PBEsol+SOC gives the (0001) surface of α-quartz GeO2 (P3121) (5.7 Å film) a specific surface energy of 1.7 J m-2.
DFT (PBE) gives Ta$_{2}$NbN$_{3}$ (Ima2, No. 46) an electronic density of states near the Fermi level (within about 0.4 eV) of 0.110 states/eV per atom.
DFT (PBEsol) gives rock-salt HfC (Fm-3m) an a-axis length of 4.609 Å, a calculated density of 12.92 g/cm^3, a ⟨d$_{NN}$⟩ of 2.305 Å and a shortest interatomic contact of 2.305 Å. Experiment gives it a = 4.639 Å (NaCl type) and a density of 12.76 g/cm³ (fcc).
DFT-LDA predicts that the (100) surface of LaRhO3 (Pnma) (5.7 Å film) has a specific surface energy of 1.6 J m-2.
DFT (PBE) gives a CoP$_{2}$(010) slab (P2$_{1}$/c, No. 14) (film thickness 5.5 Å) an EA of 4.8 eV.
DFT (PBE) gives W$_{2}$MoReS$_{8}$ (Pmm2, No. 25) an electronic density of states near the Fermi level (within about 0.4 eV) of 0.231 states/eV per atom.
r2SCAN meta-GGA predicts that substitutional F on the O site (F$_\text{O}$) (site 3 of 5) in Nb$_{3}$HfO$_{8}$ (Immm, No. 71) (1-in-16 replacement) has an electronic density of states near the Fermi level (within about 0.4 eV) of 0.271 states/eV per atom.
PET-OMAD-S (machine-learned potential) gives D019 Ti$_{3}$In an average volume per atom of 17 Å³ per atom.
PET-OMat-S (machine-learned potential) predicts that substitutional Bi on the Ge site (Bi$_\text{Ge}$) in GeSi$_{4}$ (C2/m, No. 12) (1-in-6 replacement) has a ΔE$_{sub}$ of 1.7 eV.
PET-MAD-S 1.6 (machine-learned potential) predicts that Pb$_{3}$SeTe$_{2}$ (P-3m1, No. 164) has an average volume per atom of 33 Å³ per atom.
rVV10 predicts that a freestanding sheet of TiSnSe$_{4}$ (P2/m, No. 10) (number of layers: 1) has a computed energy gap of 0.0 eV.
DFT-LDA predicts that a sheet of Sb2SeTe2 (R3m) (2 layers) (remark: doubtful) has an EA of 4.4 eV.
DFT (PBE) predicts that a Co(111) slab (Fm-3m, No. 225) (film thickness 8.0 Å) (remark: doubtful: it includes the strain energy of another functional's geometry) has a specific surface energy of 2.1 J m-2. In the lab, Co (Fm-3m) shows a mean surface energy of 2.282 J/m² (high temperature, near melting point).
PBE+D3(BJ) predicts that the neutral K vacancy (V$_\text{K}$) (14-fold site) in K$_{3}$Au$_{3}$Sb$_{2}$ (R-3m, No. 166) (32-site supercell, all Δμ = 0 relative to the elemental phases) (remark: doubtful: it includes the strain energy of another functional's geometry) has a defect formation enthalpy ΔH$_{f}$ of 2.1 eV.
PBE+D3(BJ)-ATM+SOC predicts that a PtSb$_{2}$(10-10) slab (P-3m1, No. 164) (film thickness 3.5 Å) has an electronic density of states near the Fermi level (within about 0.2 eV) of 0.967 states/eV per atom.
PBE+D3(BJ) gives a sheet of GaB3N3As (Cm) (1 layer) a CBM effective mass of 0.63 m₀.
SCAN gives substitutional In on the Si site (In$_\text{Si}$) in Ge$_{7}$Si (R3, No. 146) (1-in-4 replacement) (remark: doubtful: the average over energy may be far from the value at the Fermi level itself, and can even change the other way) an electronic density of states near the Fermi level (within about 0.4 eV) of 0.161 states/eV per atom.
vdW-DF-C09 gives a freestanding sheet of Ga$_{2}$SeS (P-3m1, No. 164) (number of layers: 1) (remark: doubtful) an EA of 3.6 eV.
DFT (PBEsol) predicts that Cs2HF (R-3m) has a CBM effective mass of 0.54 m₀.
PET-MAD-S 1.6 (machine-learned potential) predicts that Li$_{4}$Zn$_{4}$Sb$_{3}$P (P-43m, No. 215) has a bulk modulus B of 47 GPa.
HSE06@PBE gives a HfZrO$_{4}$(100) slab (Pmmn, No. 59) (film thickness 7.1 Å) an EA of 1.6 eV.
HSE06 hybrid DFT predicts that an AlBAs$_{2}$(11-20) slab (R3m, No. 160) (film thickness 12.8 Å) has a computed energy gap of 0.8 eV.
DFT (PBEsol) predicts that a neutral H interstitial defect (H$_\text{i}$) in fcc Cu (27-site supercell, all Δμ = 0 relative to the elemental phases) has a defect formation enthalpy ΔH$_{f}$ of 0.3 eV.
DFT (PBEsol) gives a (001) thin film of PtAl (ca. 7 Å thick, outermost aluminum exchanged for gallium) a vacuum work function of 4.7 eV.